| Formula | Symmetry | Case | lab value | Method | Remark | Theoretical VBM–CBM gap [eV] |
|---|---|---|---|---|---|---|
| Al3Rh2Fe(110) surface | P4/mmm, No. 123 | film thickness 4.1 Å | - | HISS | - | 0.00 |
| LaTi2Ga4 | I4/mmm | (100) surface, 3.4 Å film | - | hybrid DFT (HSE06) | - | 0.00 |
| Cu2CaSi(10-10) surface | R-3m, No. 166 | film thickness 3.5 Å | - | hybrid DFT (HSE06) | - | 0.00 |
| AuNiPd2 | P4/mmm, No. 123 | - | - | PBEsol+DMFT | - | 0.00 |
| MgCaBa3(010) surface | Cmcm, No. 63 | film thickness 12.1 Å | - | r2SCAN+SOC | - | 0.00 |
| Pt4Rh3Cr2(001) surface | C2/m, No. 12 | film thickness 7.6 Å | - | DFT (PBEsol) | not the ground state | 0.00 |
| Si3Ge2Sn(010) surface | Cm, No. 8 | slab thickness 8.0 Å, H-passivated | - | hybrid DFT (HSE06) | - | 1.66 |
| α-PbO2-type MgF2 | - | - | MgF2 (P42/mnm): band gap 12.2 eV | sX-LDA | - | 9.56 |
| InBNP | Cm | (010) surface, 4.5 Å film | - | hybrid DFT (HSE06) | - | 1.11 |
| Nb5HfC4 | C2/m, No. 12 | - | - | DFT (PBEsol) | - | 0.00 |
| WMoSe2Te2 | C2/m | - | - | rev-vdW-DF2 | - | 0.52 |
| Cu4Rh3 | I4/mmm, No. 139 | - | - | r2SCAN+SOC | - | 0.00 |